Simulation summary

Calculations on the gas-phase protolysis Sn(CH3)2I2 + HI → Sn(CH3)I3 + CH4 with ωB97X-D3(BJ) yield a d(Sn–I) of the new bond in the first product of 2.63 Å, a MBO(Sn–I) for the new bond in the first product of 1.05, a Hirshfeld partial charge on the Sn atom of the first product of 0.36 e, a new H–C bond length in the second product of 1.10 Å and a Mayer bond order of the second product's new hydrogen–carbon bond of 1.00.